Calculated properties

clean Si(111)-(2×2) with adatoms, reaction Si2Cl6(g) → Si2Cl5* + Cl* (dissociative adsorption; Si2Cl5 goes to the Si rest atom and Cl to the Si adatom) at an adatom and the nearest rest atom (bare Si and bare Si), 1.54 nm² slab cell by r2SCAN+rVV10 -> Si-Si distance at the transition state (a bond that the reaction forms) 2.97 Å, Cl-Si distance at the transition state (a bond that the reaction forms) 4.42 Å, Si-Cl distance at the transition state (a bond that the reaction breaks) 2.08 Å, lower bound on the transition state's imaginary frequency 47 cm-1